bare ruthenium(0001), MoO2Cl2 adsorbed on a full inhibitor layer of butanal (bound by butanal → C4H7O* + ½ H2; 3.8 per nm²), less one molecule per cell,, A = 1.57 nm² per cell by transition-state theory on r²SCAN+rVV10 (remark: not checked against measurements; with estimated vibrations) → Arrhenius activation energy Ea,des for desorption of the intact molecule, T = 400 °C 3.15 eV, log10 of the frequency factor for molecular desorption in s⁻¹ at 400 °C 17.4, lg(k_des/s⁻¹), molecular desorption, T = 250 °C -13.0, lg(k_des/s⁻¹), molecular desorption, T = 400 °C -6.2, lg(k_des/s⁻¹), molecular desorption, T = 550 °C -1.9
amorphous SiO2 surface with an OH density of 4.1 nm⁻², MoO2Cl2 adsorbed on a full inhibitor layer of tris(dimethylamino)(methyl)silane (bound by SiMe(NMe2)3 + H* → SiC5H15N2* + C2H7N; 1.4 per nm²), less one molecule per cell,, A = 1.45 nm² per cell by transition-state theory on optB88-vdW//r²SCAN+rVV10 (remark: not checked against measurements; one patch of a glass that a learned potential made; the slab has a lower form; with estimated vibrations) → Arrhenius activation energy Ea,des for desorption of the intact molecule, T = 400 °C 0.89 eV, lg(k_des/s⁻¹), molecular desorption, T = 250 °C 9.6, lg(k_des/s⁻¹), molecular desorption, T = 400 °C 11.6, lg(k_des/s⁻¹), molecular desorption, T = 550 °C 12.8
amorphous WO3 with 4.1 OH/nm² (model of the native oxide on W), dicarbonyl(cyclopentadienyl)(ethyl)ruthenium adsorbed, A = 1.46 nm² per cell by transition-state theory on r²SCAN+rVV10 (remark: not checked against measurements; one patch of a glass that a learned potential made) → Arrhenius activation energy Ea,des for desorption of the intact molecule, T = 250 °C 0.70 eV, log10 of the frequency factor for molecular desorption in s⁻¹ at 250 °C 18.1, lg(k_des/s⁻¹), molecular desorption, T = 150 °C 9.8, lg(k_des/s⁻¹), molecular desorption, T = 250 °C 11.4, lg(k_des/s⁻¹), molecular desorption, T = 350 °C 12.5
bare tungsten(110), tetrakis(dimethylamido)hafnium adsorbed on a full inhibitor layer of methoxytrimethylsilane (bound by SiMe3(OMe) → SiC4H11O* + ½ H2; 2.7 per nm²), less one molecule per cell,, A = 1.48 nm² per cell by transition-state theory on r²SCAN+rVV10 (remark: not checked against measurements; with estimated vibrations) → Arrhenius activation energy Ea,des for desorption of the intact molecule, T = 250 °C 1.00 eV, log10 of the frequency factor for molecular desorption in s⁻¹ at 250 °C 19.1, lg(k_des/s⁻¹), molecular desorption, T = 150 °C 7.2, lg(k_des/s⁻¹), molecular desorption, T = 250 °C 9.5, lg(k_des/s⁻¹), molecular desorption, T = 350 °C 11.0
amorphous HfO2 surface with an OH density of 6.7 nm⁻², (dimethylamino)trimethylsilane adsorbed, A = 1.19 nm² per cell by transition-state theory on r²SCAN+rVV10 (remark: not checked against measurements; one patch of a glass that a learned potential made) → Arrhenius activation energy Ea,des for desorption of the intact molecule, T = 250 °C 1.04 eV, log10 of the frequency factor for molecular desorption in s⁻¹ at 250 °C 19.3, lg(k_des/s⁻¹), molecular desorption, T = 150 °C 6.9, lg(k_des/s⁻¹), molecular desorption, T = 250 °C 9.3, lg(k_des/s⁻¹), molecular desorption, T = 350 °C 10.9, lg(k_des/s⁻¹), molecular desorption, T = 450 °C 12.1
amorphous Si3N4, surface groups: 4.3 NH2/nm² + 4.3 NH/nm², MoO2Cl2 adsorbed on a full inhibitor layer of phenol (bound by phenol → C6H5O* + H*; 1.7 per nm²), less one molecule per cell,, A = 1.16 nm² per cell by transition-state theory on optB88-vdW//r²SCAN+rVV10 (remark: not checked against measurements; one patch of a glass that a learned potential made; the slab has a lower form; with estimated vibrations) → Arrhenius activation energy Ea,des for desorption of the intact molecule, T = 400 °C 1.42 eV, lg(k_des/s⁻¹), molecular desorption, T = 250 °C 5.0, lg(k_des/s⁻¹), molecular desorption, T = 400 °C 8.0, lg(k_des/s⁻¹), molecular desorption, T = 550 °C 9.9
bare copper(111), pentakis(dimethylamido)tantalum adsorbed on a full inhibitor layer of acetylacetone (enol) (bound by Hacac → C5H7O2* + ½ H2; 2.7 per nm²), less one molecule per cell,, A = 1.48 nm² per cell by transition-state theory on rev-vdW-DF2//r²SCAN+rVV10 (remark: not checked against measurements; with estimated vibrations) → Arrhenius activation energy Ea,des for desorption of the intact molecule, T = 250 °C 0.70 eV, lg(k_des/s⁻¹), molecular desorption, T = 150 °C 11.3, lg(k_des/s⁻¹), molecular desorption, T = 250 °C 12.9
bare Mo(110), MoOF4 adsorbed on a full inhibitor layer of aniline (bound by aniline → C6H6N* + ½ H2; 2.6 per nm²), less one molecule per cell,, 1.54 nm² cell by transition-state theory on r²SCAN+rVV10 (remark: not checked against measurements; with estimated vibrations) → Arrhenius activation energy Ea,des for desorption of the intact molecule, T = 400 °C 4.77 eV, log10 of the frequency factor for molecular desorption in s⁻¹ at 400 °C 17.2, lg(k_des/s⁻¹), molecular desorption, T = 250 °C -28.8, lg(k_des/s⁻¹), molecular desorption, T = 400 °C -18.5, lg(k_des/s⁻¹), molecular desorption, T = 550 °C -12.0
amorphous Al2O3 surface with an OH density of 7.2 nm⁻², tricarbonyl(trimethylenemethane)ruthenium adsorbed on a full inhibitor layer of (dimethylamino)trimethylsilane (bound by SiMe3(NMe2) + H* → SiC3H9* + C2H7N; 2.7 per nm²), A = 1.11 nm² per cell by transition-state theory on HSE06-D3(BJ)//r²SCAN+rVV10 (remark: not checked against measurements; one patch of a glass that a learned potential made; the slab has a lower form; with estimated vibrations) → Arrhenius activation energy Ea,des for desorption of the intact molecule, T = 250 °C 0.59 eV, lg(k_des/s⁻¹), molecular desorption, T = 150 °C 10.5, lg(k_des/s⁻¹), molecular desorption, T = 250 °C 11.9, lg(k_des/s⁻¹), molecular desorption, T = 350 °C 12.8
amorphous MoO3 with 4.1 OH per nm² (a model of molybdenum's native oxide), trichloro(cyclopentadienyl)hafnium adsorbed, 1.46 nm² cell by transition-state theory on HSE06-D3(BJ)//r²SCAN+rVV10 (remark: not checked against measurements; one patch of a glass that a learned potential made) → Arrhenius activation energy Ea,des for desorption of the intact molecule, T = 250 °C 0.77 eV, lg(k_des/s⁻¹), molecular desorption, T = 150 °C 9.0, lg(k_des/s⁻¹), molecular desorption, T = 250 °C 10.8, lg(k_des/s⁻¹), molecular desorption, T = 350 °C 12.0, lg(k_des/s⁻¹), molecular desorption, T = 450 °C 12.8
amorphous TiO2 with 4.1 OH per nm², HfCl4 adsorbed on a full inhibitor layer of butylphosphonic acid (bound by BuPO3H2 + OH* → PC4H10O3* + H2O; 3.4 per nm²), 1.46 nm² cell by transition-state theory on ωB97M-V//r²SCAN+rVV10 (remark: not checked against measurements; one patch of a glass that a learned potential made; with estimated vibrations) → Arrhenius activation energy Ea,des for desorption of the intact molecule, T = 250 °C 1.86 eV, lg(k_des/s⁻¹), molecular desorption, T = 150 °C -4.8, lg(k_des/s⁻¹), molecular desorption, T = 250 °C -0.5, lg(k_des/s⁻¹), molecular desorption, T = 350 °C 2.3
TiN(100) (clean surface), MoCl5 adsorbed on a full inhibitor layer of 1,2,4-triazole (bound by triazole → C2H2N3* + ½ H2; 5.6 per nm²), less one molecule per cell,, A = 1.78 nm² per cell by transition-state theory on optB88-vdW//r²SCAN+rVV10 (remark: not checked against measurements; with estimated vibrations) → Arrhenius activation energy Ea,des for desorption of the intact molecule, T = 400 °C 1.47 eV, lg(k_des/s⁻¹), molecular desorption, T = 250 °C 5.1, lg(k_des/s⁻¹), molecular desorption, T = 400 °C 8.3, lg(k_des/s⁻¹), molecular desorption, T = 550 °C 10.3